Calculated properties

Compound & Method & Remark & Reaction enthalpy at 298 K [eV] \\
\hline
the reaction Rh(C2H4)2Cp(g) + 9/2 N2H4(g) → Rh(s) + 9 HCN(g) + 11 H2(g) & CCSD(T) with measured sublimation enthalpies & - & 5.43 \\
the reaction MoCl5(g) + 5/2 HCHO(g) → Mo(s) + 5/2 CO(g) + 5 HCl(g) & ωB97M(2) with measured sublimation enthalpies & the same calculation in ωB97M-V missed its lab check & -0.66 \\
the reaction Ru(EtCp)2(g) + 28 O3(g) → Ru(s) + 14 CO2(g) + 9 H2(g) + 28 O2(g) & ωB97M(2) with measured sublimation enthalpies & the same calculation in ωB97M-V missed its lab check & -108.57 \\